Crystal	Space group	Method	Remark	E$_{f}$ [eV atom⁻¹]
BaCuSi	P213	OFR2	doubtful: it includes the strain energy of another functional's geometry	-0.4
Nb$_{2}$MoSi$_{2}$	P4/mbm, #127	DFT (LDA)	doubtful: it includes the strain energy of another functional's geometry	-0.6
ScNi5	P6/mmm	DFT-PBEsol	-	-0.3
Zr$_{4}$TiIn$_{3}$	I4/mmm, #139	PET-OMAD-S (machine-learned potential)	-	-0.3
B$_{5}$N$_{4}$P	I$\bar{4}$, #82	DFT-PBEsol	-	-0.8
HfU$_{3}$N$_{4}$	Pm$\bar{3}$m, #221	DFT-r2SCAN	doubtful	-1.6
YPtAg	Cmcm, #63	MACE-MPA-0 (machine-learned potential)	-	-0.8
Hf$_{6}$Ti$_{6}$AlIn$_{3}$	Fmm2, #42	MS-PBEl	doubtful: it includes the strain energy of another functional's geometry	-0.2